Calculated properties

crystal & symmetry & system & experiment & functional & result \\
\hline
Ni2GaGe & P21 & - & - & DFT-r2SCAN & magnetic moment per atom 0.00 μB per atom \\
Bi1 Fe2 Pb1 Rb1 S6 & C2/m & - & - & DFT-r2SCAN & maximum local moment m$_{max}$ 3.47 μ_B; saturation magnetic polarisation J$_{s}$ 0.00 T; E(lowest non-FM order) − E(FM) -409 meV per magnetic atom \\
In2Si2O7 & C2/m & - & density 5112 kg/m³ & DFT-PBE & ρ$_{calc}$ 4.84 g/cm3; ΔE vs. competing phases 5 meV atom⁻¹; cohesive energy E$_{c}$ 5.46 eV per atom \\
Mn1 O6 Sn2 & P4$_{2}$/mnm & - & - & DFT-PBE & bulk elastic modulus 186 GPa \\
Ir2 Si1 & Fm$\bar{3}$m & - & - & DFT-PBE & volume per atom 15.0 Å³/atom \\
I6 Na2 Se1 & R$\bar{3}$ & - & - & r2SCAN+rVV10 & heat of formation -0.62 eV per atom \\
Bi1 Ca2 H1 & P4/nmm & - & - & r2SCAN+rVV10 & heat of formation -0.96 eV per atom \\
Th3P4-type Np$_{3}$As$_{4}$ & - & - & ordered moment 1.74 μB (Th3P4 type, for Np), saturation moment per atom 0.57 μB (magnetization) & DFT-PBE & maximum local moment m$_{max}$ 3.06 μ_B; saturation magnetic polarisation J$_{s}$ 0.69 T; absolute DOS spin polarization at E$_{F}$ 86 %; E(lowest non-FM order) − E(FM) 28 meV per magnetic atom \\
Hg8 Mn1 Pd1 & I4mm & - & - & DFT-r2SCAN & volume per atom 24.4 Å³/atom \\
Mg1 S2 Zn1 & I$\bar{4}$2d & - & - & r2SCANh & volume per atom 21.1 Å³/atom \\
O3 Pb1 Tc1 & R$\bar{3}$c & - & - & DFT-r2SCAN & calculated lowest direct bandgap 1.54 eV \\
Be1 Hf9 Re4 & P6$_{3}$/mmc & - & - & DFT-r2SCAN & ρ$_{calc}$ 14.66 g/cm3; ΔE vs. competing phases -44 meV atom⁻¹; cohesive energy E$_{c}$ 6.82 eV per atom; electronic DOS g(E$_{F}$) 0.61 per eV per atom \\
Ca1 Ni3 & R$\bar{3}$m & - & - & DFT-PBE & volume per atom 14.6 Å³/atom \\
Na2Ta2V2O11 & R-3m & - & - & r2SCAN+U & ρ$_{calc}$ 4.89 g/cm3; ΔE vs. competing phases 55 meV atom⁻¹ \\
F4 Rb1 Ti1 & Imma & - & - & DFT-r2SCAN & magnetic moment per atom 0.00 μB per atom \\
Ag1 Sb1 Se2 & R$\bar{3}$m & - & - & HSEsol & magnetic moment per atom 0.00 μB per atom \\
K3CuZn2As3 & P-62m & - & - & r2SCAN+rVV10 & ρ$_{calc}$ 3.90 g/cm3; ΔE vs. competing phases 45 meV atom⁻¹; cohesive energy E$_{c}$ 2.64 eV per atom; electronic DOS g(E$_{F}$) 0.20 per eV per atom \\
monoclinic HfO2 & P21/c & - & density 10.108 g/cm³ (monoclinic, baddeleyite type, 298 K, X-ray density), cohesive energy 7.6959 eV per atom (monoclinic, 0 K) & DFT-r2SCAN & ρ$_{calc}$ 10.10 g/cm3; ΔE vs. competing phases -389 meV atom⁻¹; cohesive energy E$_{c}$ 7.82 eV per atom \\
Al1 Cr1 O6 Sb1 & P4$_{2}$nm & u: 5.6, double counting: following, kelvin: 600 & - & PBEsol+DMFT at 600 K with U = 5.6 eV, paramagnetic & E$_{g}$ (DMFT, paramagnetic) 0.0 eV; DMFT long-time local moment along one axis in the paramagnetic state, maximum over sites 2.0 μ_B; largest DMFT instantaneous on-site magnetic moment (z component) 2.33 μ_B \\
rhombohedral BiFeO$_{3}$ & - & - & density 8.33 g/cm³ (rhombohedral R3c, powder, X-ray density, XRD Rietveld) & DFT-HSE06 & calculated lowest direct bandgap 3.58 eV; ρ$_{calc}$ 8.27 g/cm3 \\
Ge3 Pt1 Sr1 & I4mm & - & - & DFT-PBE & heat of formation -0.63 eV per atom \\
LiUSe2 & R-3m & - & - & DFT-HSE06 & maximum local moment m$_{max}$ 2.70 μ_B; saturation magnetic polarisation J$_{s}$ 0.35 T; E(lowest non-FM order) − E(FM) -1 meV per magnetic atom \\
Al1 I4 Na1 & P$\bar{4}$2c & - & - & DFT-PBE & magnetic moment per atom 0.00 μB per atom \\
O2 Si1 & I4$_{1}$32 & - & - & DFT-PBE & magnetic moment per atom 0.00 μB per atom \\